First-principles data

Formula & Case & Theory & Remark & Result \\
\hline
gaseous MoCl5(OH) & name: pentachloro(hydroxo)molybdenum & ωB97M-V//ωB97X-D3(BJ) & - & change in the cation's energy on relaxing from the neutral's geometry (the cation is rearranged) -2.10 eV; change in the anion's energy on relaxing from the neutral's geometry -0.29 eV \\
the gas-phase dissociative ionization e⁻ + AuMe2(PMe3) → AuMe2 + PMe3⁺ + 2 e⁻ & - & ωB97M-V//ωB97X-D3(BJ) & not checked against measurements & thermochemical threshold energy at 0 K 8.91 eV \\